Simulation summary

r2SCAN+rVV10 on rescaled rev-vdW-DF2 geometries gives substitutional B at the Ni site 1.7 Å below the Ni/Si-terminated NiSi(111) surface (b < a < c setting, B relaxes off-site) (remark: the same calculation in rev-vdW-DF2 missed its lab check on pure metals) an E_sub (B from BH3(g) − 3/2 H2(g), Ni to FM bulk Ni) of 0.66 eV and an energy of segregation from the corresponding site 4.0 Å deep to this site (negative if favorable) of -0.98 eV.